Calculations on RaAgSF (space group P4/nmm, tetragonal) with PET-MAD-S 1.6 (machine-learned potential) yield a volume per atom of 23.1 Å³ per atom.
With r2SCAN+rVV10, we obtain for Ta4MoTe10 (space group R3m, rhombohedral) a volume per atom of 26.9 Å³ per atom.
Calculations on WMo2S2Se4 (space group Cm, monoclinic) with rev-vdW-DF2 yield a volume per atom of 19.7 Å³ per atom.
With PBEsol, we obtain for Ta3Cr2Mo4 (space group P-3m1, trigonal) (+2.25% uniaxial strain parallel to [1-100]) a volume per atom of 15.3 Å³ per atom.
Calculations on NiAgRu3 (space group Cm, monoclinic) with PBEsol yield a volume per atom of 13.5 Å³ per atom.
With r2SCAN, we obtain for Y9Al3SO2 (space group P-3m1) a volume per atom of 22.8 Å³ per atom.
With EAM (force field), we obtain for Ag12CuAu (space group Cmmm) (-1% uniaxial strain along [100]) a volume per atom of 16.7 Å³ per atom.
With r2SCAN+D3(BJ), we obtain for BiVSe4 (space group C2/m, monoclinic) a volume per atom of 24.0 Å³ per atom.